CaBe2Ge2(100) surface in No. 129, 8.1-Å-thick slab
functional: r²SCAN+D3(BJ)
remark: doubtful: it includes the strain energy of another functional's geometry
surface energy γ: 1.20 J/m^2

ZrNb in P21/m, (001) surface, 11.3 Å film
functional: PBE
remark: doubtful: it includes the strain energy of another functional's geometry
surface energy γ: 1.63 J/m^2

In3NAs2 in P3m1, (11-20) surface, 8.1 Å film
functional: r²SCAN+D3(BJ)
remark: doubtful: it includes the strain energy of another functional's geometry
surface energy γ: 0.48 J/m^2

tetragonal LaNbO4(001) surface, 11.5-Å-thick slab
functional: WC
surface energy γ: 0.77 J/m^2